We ran r²SCAN+rVV10 on rescaled rev-vdW-DF2 geometries on outward diffusion of Cl at the Al-terminated Al3Ta(110) surface (1.4 Cl atoms/nm², from its most stable site 2.15 to 5 Å deep to that on the surface) (remark: not checked against measurements; metastable, as a structure with a displaced host atom lies over 1 eV lower; the saddle leads to a state with a displaced host atom; not the effective barrier, as the route passes a lower minimum that would trap the atom) and found that its energy of the saddle point relative to the starting site (without zero-point energy) is 0.15 eV.
We ran r²SCAN on HSE06 geometries on nitrogen-site sulfur paired with aluminum-site beryllium in wurtzite aluminium nitride (charge +1, spin 1/2, about Cs symmetry, nucleus: S with 1 Be at 2.04 Å and 3 Al at 2.21 to 2.30 Å, part of the defect, 3.11 Å from the atom with the most spin) and found that its quadrupole coupling eQVzz/h of ³³S is -2.51 MHz and its net spin on the atom (in its Voronoi cell) is 0.037 electrons.
We ran r²SCAN ΔSCF on r²SCAN+rVV10 geometries on a Si atom (bonded to 2 H, and to 2 Si and Ti of the surface) of intact adsorbed SiH2 on clean C54-TiSi2(001) slab (θ = 0.64 nm⁻²) (remark: not checked against measurements; the thin slab distorts; the surface is metastable, as it has a lower form) and found that its core-level Si 2p3/2 binding-energy shift (relative to Si bonded to 2 H in gaseous SiH2, after adding the adsorbate-free surface's work function) is -4.82 eV, its initial-state part of the Si 2p3/2 shift (relative to Si bonded to 2 H in gaseous SiH2, after adding the adsorbate-free surface's work function) is -0.57 eV and its final-state (screening) part of the Si 2p3/2 shift (relative to Si bonded to 2 H in gaseous SiH2, after adding the adsorbate-free surface's work function) is -4.25 eV.
When a Ga atom (bonded to 4 O; 3.42 Å from the defect) at an O vacancy holding two H (charge +2; as one H on metal and a hydroxyl; the missing O was bonded to 2 Ga and 2 Zn; nearest metals Zn at 1.5 Å, Ga at 1.9 Å, Zn at 2.2 Å, Ga at 2.3 Å and Ga at 3.3 Å) in amorphous In-Ga-Zn-O (In:Ga:Zn = 1:3:2) is calculated with LAK on r²SCAN geometries (remark: such values missed their lab check; a learned potential made the glass), the quadrupole coupling C_Q of ⁷¹Ga is 14.4 MHz.
When the gas-phase dissociation TaCl4(hfac) → TaCl3(hfac) + Cl (hfac: hexafluoroacetylacetonato) is calculated with B2GP-PLYP-D3(BJ)//ωB97X-D3(BJ) (remark: not checked against measurements), the bond dissociation energy at 0 K is 3.40 eV.
When the CrF4⁺ + F + 2e⁻ channel in electron ionization of gaseous CrF5 is calculated with CCSD(T)//ωB97X-D3(BJ) (remark: not checked against measurements; some of this molecule's thresholds have a large triples correction), the thermochemical threshold energy at 0 K is 13.21 eV.
When an In atom (bonded to 5 O at 2.05 to 2.32 Å) in amorphous In-Zn-O with In:Zn = 2:1 (pristine, quenched model 4) is calculated with HSE06 on r²SCAN geometries (remark: such values missed their lab check, which had only other elements; a learned potential made the glass), the quadrupole coupling C_Q of ¹¹⁵In is 337 MHz.
We ran HISS on gallium-site gold in monoclinic gallia (Ga site in a shell of 6 O, mean radius 2.00 Å, charge states +1 and 0 with net moments of 1 μB and 0 μB respectively) (remark: the host also self-traps holes; such values missed their lab check) and found that its emission width at 0 K (hole capture at charge 0) is 0.52 eV.
When an arsenic dangling bond backed by two Ga atoms and one As atom, near an Al2O3/GaAs(001) (As-terminated) interface (1.6 Å into the GaAs from interface 2, the lower As-terminated (001) face of GaAs against Al2O3, total charge 0, reaction: As-H + H′2 → As-H′ + HH′) is calculated with HISS (remark: one path at one site in one model; an end point may not be fully relaxed; more than one step, with one saddle converged; the path dips below its end; not checked against measurements), the reverse barrier is 1.00 eV.
When an H atom (of a hydroxyl; nearest O at 0.983 and 1.73 Å; its O has In at 2.15 Å (which has 5 O), In at 2.20 Å (6 O)) at an O vacancy holding two H (charge 0; as one H on metal and a hydroxyl; the missing O was bonded to 3 In; nearest metals In at 2.0 Å, In at 2.2 Å, In at 2.3 Å, Zn at 3.0 Å and In at 3.2 Å) in amorphous-phase InGaZnO4 is calculated with HSE06 on r²SCAN geometries (remark: such values missed their lab check, which had only other elements; a learned potential made the glass; includes a lasting rearrangement of the glass), the quadrupole coupling C_Q of ²H is 0.231 MHz and the field-gradient asymmetry η is 0.06.
We ran HSE06 on r²SCAN geometries on an O atom (bonded to 4 Zn; 3.49 Å from the defect) at an O vacancy (charge +2; the missing O was bonded to 4 Zn; nearest metals Zn at 2.1 Å, Zn at 2.4 Å, Zn at 2.6 Å, Zn at 3.0 Å and Ga at 3.2 Å) in amorphous Ga-Zn-O with Ga:Zn = 1:5 (remark: such values missed their lab check; a learned potential made the glass; includes a lasting rearrangement of the glass) and found that its quadrupole coupling C_Q of ¹⁷O is 3.14 MHz.
When SiGe (space group F-43m) doped with 3.7×10²⁰ cm⁻³ S occupying 1.56% of the Ge sublattice (ordered alloy, periodic array of neutral dopants, at the undoped r2SCAN lattice, a competing form, site symmetry 3m) is calculated with DFT (r2SCAN) (remark: not checked against measurements), the energy relative to the preferred form with site symmetry -43m is 0.01 eV, the mean nearest-neighbor distance of S is 2.484 Å, the shortest nearest-neighbor distance of S is 2.351 Å, the longest nearest-neighbor distance of S is 2.885 Å, the displacement of S from the lattice site is 0.27 Å and the magnetic moment per dopant is 0.63 μB.
We ran optB86b-vdW on a bilayer of MoSiGeN4 (N-Si-N-Mo-N-Ge-N from the bottom) sliding from AbBcBbA BcCaCcB to AbBcBbA CaAbAaC stacking (sites lettered from the bottom, anions in capitals) (remark: not checked against measurements; this method probably binds layers somewhat too strongly) and found that its interlayer binding energy (in AbBcBbA CaAbAaC stacking) is 26.56 meV/Å², its sliding barrier (out of AbBcBbA CaAbAaC stacking) is 16.06 meV per unit cell, its sliding barrier per area (out of AbBcBbA CaAbAaC stacking) is 2.127 meV/Å² and its sliding barrier (out of AbBcBbA BcCaCcB stacking) is 10.44 meV per unit cell.
We ran DFT-PBEsol on Lu-doped polar orthorhombic Hf0.5Zr0.5O2 (Pca2₁) with Lu on 6.25% of cation sites and charge-compensating vacancies on 1.56% of O sites ((001) film, -2% biaxial strain, one Hf15Zr15Lu2O63 SQS, lowest-barrier unconstrained switching path found, 32 f.u.) (remark: not checked against measurements; the path passes a structure below both polar states) and found that its switching barrier is 27.2 meV per formula unit.
When a large monolayer island on the (0001) surface of Co (P63/mmc) (unreconstructed, Wulff shape at 0 K from the close-packed steps (A and B in turn) and the open step along [1-100]) is calculated with r²SCAN+rVV10 on rescaled PBEsol geometries (remark: this method missed its lab check), the ratio of the island's greatest width to its least is 1.04, the share of the island's perimeter (taken by the close-packed steps (A and B in turn)) is 52 % and the share of the island's perimeter (taken by the open step along [1-100]) is 48 %.
When acidic H3O⁺-promoted hydrolysis of GeH(OH)2-GeH3 in water breaking the Ge-Ge bond (cluster model of Ge) (adduct-free direct pathway, 1 M etchant, 3 added explicit waters) is calculated with ωB97M-V/SMD//B3LYP-D4 (remark: this method missed its lab check; probably too high, as the hydronium must stay beside the bond; ωB97M-V's barriers for Ge and SiGe are far above those from measured etch rates), the Gibbs energy barrier at 25 °C (largest rise from the reactants or any minimum reached first) is 193.4 kJ/mol, the log10 of the Eyring rate per bond in s⁻¹ (25 °C, 1 mol/L of etchant) is -21.1 and the log10 of the second-order Eyring rate constant per bond in L mol⁻¹ s⁻¹ (25 °C, dilute limit) is -21.1.